Simulation summary

AgGaSi3H2Br3 [P-1]
functional: r²SCAN, without spin-orbit coupling, at 300 K
electron density-of-states effective mass: 0.39 m0
hole density-of-states effective mass: 1.53 m0

orthorhombic AgCuGaBS₄ [No. 17]
functional: r²SCAN+rVV10
crystal density: 4.57 g/cc
E_compound − E_competing phases: 49 meV per atom
cohesive energy: 4.11 eV atom⁻¹

tetragonal ordered AlSb₀.₅As₀.₅ [No. 115]
functional: r2SCAN
high-frequency dielectric constant ε∞ (r2SCAN): 9.36

tetragonal Co₅ZnB₂ [No. 140]
functional: r2SCAN
remark: the magnetic order is undecided
magnetic moment per atom: 0.71 μ_B/atom